First-principles data

GGA-PBEsol predicts that Nb on the vanadium site (Nb_V) (site 7 of 7) in monoclinic TiV7Al4C4 (space group Pm) (14.3% Nb-doped) has a density of states within about 0.4 eV of the Fermi level of 0.517 states/eV per atom.
GGA-PBEsol predicts that a (110) slab of orthorhombic Ta2O5 (space group Cmmm) (11.1 Å slab) has an ionization energy of 6.6 eV.
GGA-PBE gives a (11-20) slab of trigonal In3P2As (space group P3m1) (6.3 Å slab) an electron affinity of 4.5 eV.
GGA-PBE gives Ti on the Al site (Ti_Al) in rhombohedral MgScAlO4 (space group R3m) (biaxially strained by +0.5% in the ordered crystal's own (0001) plane, 1 out of 4) (remark: doubtful) a net spin moment of the cell of 0.999 μB.